Simulation summary

[DFT (r2SCAN)] ZnAlAsS [R3m, no. 160]: ΔH_f = -0.80 eV atom⁻¹
[DFT (r2SCAN)] Hf3TiV8 [Cm, no. 8]: ΔH_f = 0.05 eV atom⁻¹
[DFT (r2SCAN)] TiNi6Ge [P4/mmm, no. 123]: ΔH_f = -0.35 eV atom⁻¹
[DFT (r2SCAN)] La2PtSi [Amm2, no. 38]: ΔH_f = -1.02 eV atom⁻¹
[DFT (r2SCAN)] Y20Si11Bi [Amm2, no. 38]: ΔH_f = -0.79 eV atom⁻¹
[DFT (r2SCAN)] GdCdPb2 [P4/mmm, no. 123]: ΔH_f = -0.40 eV atom⁻¹
[DFT (r2SCAN)] InSiSe3 [R-3, no. 148]: ΔH_f = -0.62 eV atom⁻¹
[r²SCAN+rVV10] Rh2CuSb [I4/mmm, no. 139]: ΔH_f = -0.32 eV atom⁻¹
[DFT (r2SCAN)] Li3Rh2Bi2 [R3m]: ΔH_f = -0.36 eV atom⁻¹
[DFT (r2SCAN)] Cd2SnSiP4 [I-4, no. 82]: ΔH_f = -0.23 eV atom⁻¹
[DFT (r2SCAN)] Sc4PtTe [Pnma, no. 62]: ΔH_f = -0.98 eV atom⁻¹
[DFT (r2SCAN)] CoRh18Zn10B8 [P4/mbm, no. 127]: ΔH_f = -0.44 eV atom⁻¹